Simulation summary

Crystal, Space group, Case, Method, Remark, Surface energy [J/m2]
(11-20) ZnSiN2 surface, "P3m1, trigonal", 6.1 Å film, DFT (PBE), -, 1.0
(100) Nb2Mo3 surface, "C2/m, monoclinic", 13.1 Å film, DFT (PBEsol), doubtful: it includes the strain energy of another functional's geometry, 3.3
(11-20) SrAlSi surface, "P-6m2, hexagonal", 4.2 Å film, r2SCAN+D4, doubtful: it includes the strain energy of another functional's geometry, 1.0
(001) ScGaN2 surface, "Fd-3m, cubic", 8.7 Å film, PET-OMAD-S (machine-learned potential), -, 1.0